Q: What does PBEsol give for antipolar orthorhombic (Pbca) Hf0.5Zr0.5O2 with Ca on 6.25% of the cation sites and compensating vacancies on 3.12% of the O sites (clamped to the polar phase's (111) plane at -2% biaxial strain, in its own lowest orientation, one quasi-random Hf15Zr15Ca2O62 cell) (remark: not checked against measurements)?
A: The computed band gap (counting any defect levels) is 3.9 eV.

Q: What does binary-encounter-Bethe (BEB) theory on G0W0 levels//ωB97X-D3(BJ) give for gaseous GeMeF2 (name: difluoro(methyl)germanium) (remark: not checked against measurements)?
A: The total cross section for ionization by electron impact at 70 eV is 8.07 Å², the total cross section for ionization by electron impact at 100 eV is 8.21 Å², the total cross section for ionization by electron impact at 200 eV is 6.96 Å², the total cross section for ionization by electron impact at 500 eV is 4.32 Å² and the total cross section for ionization by electron impact at 1000 eV is 2.68 Å².